- Co₂Mo₂TaTi₂W in Pmm2, (2+2) SL: EAM (force field) volume 15 Å³/atom
- Mo₂Ni₃Pt₃ in R3̄m, (1+1) SL: PBEsol+SOC density of states within about 0.4 eV of the Fermi level 1.311 states/eV per atom, largest orbital moment on one atom, in size 0.019 μB
- gallium selenide (GaSe), two-dimensional (2D) nanosheet, 180°-twisted bilayer with Se directly above non-interfacial Se: MVS electron affinity 3.4 eV
- BaCs₂Sb₂Sr in Pccm, (1+1) SL: mBEEF hole mass (harmonic mean over directions) 1.158 m_e
- YSn in Cmcm: AM05 density of states within about 0.4 eV of the Fermi level 0.563 states/eV per atom
- Ag₃Cu₃Pt₂ in R3̄m, (1+1) SL: EAM (force field) volume 14 Å³/atom
- CdPb₂S₂Se₂Sn in Pm, (1+1) SL: r²SCAN density 6.968 g/cm³, mean distance to the nearest neighbour 2.870 Å, lattice constant a 7.212 Å, lattice constant b 4.173 Å, lattice constant c 7.284 Å, β of the conventional cell 109.4 °
- germanium diselenide (GeSe₂) in I4̄2d: CAM-B3LYP computed band gap 5.3 eV; vs measured: GeSe2 (amorphous): optical gap 2.2 eV (optical absorption)
- Cu4Ge2TeSSe4 in Cm, 2 + 2 superlattice: HSE (remark: doubtful: differences from other cells or methods may come from unequal k-meshes, smearings or other settings) onset of strong absorption (10 per μm) 1.475 eV
- OY₄ in C2/c: r²SCAN mean distance from O to its 4 nearest neighbours 2.194 Å
- HfN₂TiW₄ in P4mm, (1+1) SL: GGA-PBEsol volume 13 Å³/atom
- Co₂InS₂ in I4/mmm: PBEsol+SOC net moment 0.3 μB/atom